| formula | symmetry | case | functional | remark | result | expt. |
|---|---|---|---|---|---|---|
| B2 SrTe | - | at 2 GPa | HSE | - | unit cell dimension a 4.004 Å; ρ_calc 5.567 g/cm³; mean distance to the closest neighbouring atom 3.468 Å; shortest Te–X distance (X in the first shell) 3.468 Å; distance from Te to its farthest first-shell neighbor 3.468 Å; dilatation ΔV/V -4.623 % | SrTe (rock-salt, Fm-3m) at ambient pressure: density = 4.83 g/cm³ |
| C6H10O3 | P32 | at 6 GPa | r²SCAN+D3(BJ) | without LO-TO splitting | highest-frequency Γ mode without LO–TO splitting 3353 1/cm | - |
| Co₄Pd₃Ni | Immm, no. 71 | - | GGA-PBEsol | - | density of electronic states g(E) within roughly 0.2 eV on either side of the Fermi level 1.066 states/eV per atom; spin polarization near the Fermi level -72.89 %; maximum spin magnetic moment on a single atom 1.859 μ_B | - |
| Li4CrFe3O8 | P2/m | -2.4% biaxial strain in the (001) plane, other dimensions held | r²SCAN | - | maximum spin magnetic moment on a single atom 4.092 μ_B; strain energy 15.02 meV per atom; average in-plane normal stress (+ tensile, − compressive) -11.14 GPa | - |